Computed values

Si(111) with an overlayer of Cl was studied in DFT-PBEsol, where its ΔE of the grafting reaction equals -0.621 eV per site.